r²SCAN gives an O atom (bonded to 1 In and 2 Ga; 2.87 Å from the defect) at an O vacancy holding two H (charge +2; as one H on metal and a hydroxyl; the missing O was bonded to 2 Ga and 1 Zn; nearest metals Ga at 1.9 Å, Ga at 1.9 Å, Zn at 2.6 Å, In at 3.6 Å and Ga at 3.8 Å) in amorphous InGaZnO4 with a low mass density of 5.24 g cm⁻³ (remark: such values missed their lab check; a learned potential made the glass; the sign means little, as η is near 1) a quadrupole coupling C_Q of ¹⁷O of -3.97 MHz and a field-gradient asymmetry η of 0.93.